Computed values

Within HSE06, Zn on Al's site next to Zn on Al's site in wurtzite AlN (P63mc) (charge 0, spin 1, about Cs symmetry, nucleus: Zn with 4 N at 1.94 to 2.30 Å, part of the defect, 1.98 Å from the atom with the most spin) (remark: sensitive to the k-mesh; the isotropic part lacks core polarization) is found to have an isotropic part of the zinc-67 hyperfine coupling of -29.0 MHz and an axial hyperfine parameter b(⁶⁷Zn) (where A∥ = a + 2b) of 3.87 MHz.

Zn on Hf's site in HfSiO4 (I41/amd) (charge -1, spin 1/2, about Cs symmetry, nucleus: Zn with 6 O at 2.06 to 2.26 Å, part of the defect, 2.7 Å from the atom with the most spin) was studied in r2SCAN on HSE06 geometries (remark: this charge is never the stable one; the isotropic part lacks core polarization), where its isotropic part of the zinc-67 hyperfine coupling equals -4.86 MHz and its axial hyperfine parameter b(⁶⁷Zn) (where A∥ = a + 2b) equals 0.90 MHz.